crystal	symmetry	functional	mass density [g/cc]	decomposition energy (negative if stable) [meV per atom]	atomization energy per atom [eV/atom]	electronic density of states at the Fermi level N(E_F) [per eV per atom]
LaPt	Cmcm	r²SCAN	10.96	-78	6.08	0.74